Simulation summary

interstitial hydrogen under the surface of ferromagnetic nickel(100) (1.8 H nm⁻², minimum-energy subsurface site no deeper than 2.15 Å) was studied in rev-vdW-DF2 (remark: this method missed its lab check on pure metals), where its absorption energy of H relative to ½ H2(g) (negative = exothermic) equals 0.21 eV and its energy difference ΔE with respect to H at the surface adsorption site equals 0.70 eV.
Within BEEF-vdW on rescaled rev-vdW-DF2 geometries, interstitial P in the subsurface of Si-terminated tetragonal WSi2(112) (most stable subsurface site at depths of 2.15 to 4.3 Å, 1.2 P per nm²) (remark: the same calculation in rev-vdW-DF2 missed its lab check on pure metals; metastable, as a structure with a displaced host atom lies over 1 eV lower) is found to have a ΔE_abs for PH3(g) → P(abs) + 3/2 H2(g) (negative if exothermic) of 5.60 eV and an energy difference ΔE with respect to P at the surface adsorption site of 6.64 eV.